Within HSE06, Mg substituting for Ag (site 2 of 2) in BeAg2GeO4 (space group I-4) (1 in 8) is found to have a calculated widest gap near the Fermi level of 1.814 eV and a calculated gap between filled and empty levels of 0.000 eV.
The (001) surface of GaInZn (space group C2/m) (17.9 Å thin film) was studied in rev-vdW-DF2, where its work function equals 4.14 eV.
Within N12, a Ga substitutional on In in In2Pt (space group Fm-3m) (3.85% Ga substitution) is found to have a density of states within about 0.4 eV of the Fermi level of 0.382 states/eV per atom.
A neutral Sr vacancy (site 2 of 5) in Sr11Ca (space group P4/mmm) (24-atom cell, Sr-rich) was studied in PBEsol, where its formation energy equals 1.09 eV.
A Cl substitutional on Te in Se3TeZn4 (space group Pmm2) (1 of 4 replaced) was studied in LDA, where its calculated widest gap near the Fermi level equals 0.949 eV and its calculated gap between filled and empty levels equals 0.000 eV.
Within HSE06, a neutral Se antisite on the Te site in AgLaSeTe (space group P21/c) (32-site supercell) is found to have a calculated widest gap near the Fermi level of 1.296 eV and a calculated gap between filled and empty levels of 1.296 eV.
The (110) surface of In4PtSr (space group Cmcm) (8.8 Å thin film) was studied in HSE06 (remark: doubtful: it includes the strain energy of another functional's geometry), where its surface energy equals 0.84 J/m².
Within PBEsol, YNiIn2 (space group Cmcm) is found to have an elastic Debye temperature of 294.2 K.